triclinic ordered Hf0.25Zr0.75O2 (space group P1), (001) biaxial strain, ε = -3%
functional: PBE
lattice constant a: 5.024 Å
lattice constant b: 5.074 Å
lattice constant c: 5.503 Å
density: 6.942 g/cm³
mean distance to the nearest neighbour: 2.048 Å
shortest distance from Zr to its first shell of neighbours: 2.011 Å

rhombohedral C2N3Nb5 (space group R-3m)
functional: PET-MAD-S 1.6 (machine-learned potential)
volume: 11 Å³/atom

Si3C (space group R3m), -3% uniaxial strain along [0001]
functional: PBEsol
lattice constant c: 17.51 Å

orthorhombic CCsNS (space group Pnma), under +3.6% shear between [010] and [001]
functional: PBEsol+D3(BJ)
mean electron mass: 0.88 m_e

Zn5S3Se2 (space group R3m)
functional: PBEsol+U
calculated smallest direct gap: 1.451 eV

InSbSe3, sheet
functional: HSEsol
remark: doubtful
electron affinity: 5.1 eV

rock-salt BaO
functional: PBE
Poisson's ratio (Hill average): 0.282
longitudinal speed of sound in a polycrystal: 4.452 km/s
transverse speed of sound in a polycrystal: 2.452 km/s
elastic Debye temperature: 292.0 K
lab value: Poisson's ratio 0.297 (rock salt, 298 K, adiabatic, Hill average of single-crystal constants, ultrasonic pulse), longitudinal speed of sound 4.523 km/s (rock salt, 298 K, adiabatic, Hill average of single-crystal constants, ultrasonic pulse), transverse speed of sound 2.473 km/s (rock salt, 280 K, adiabatic, Hill average of single-crystal constants, ultrasonic pulse), Debye temperature 296.4 K (rock salt, 280 K, from elastic constants, Hill average of single-crystal constants)

hexagonal AgMg14Sb (space group P-6m2)
functional: SevenNet-l3i5 (machine-learned potential)
volume: 22 Å³/atom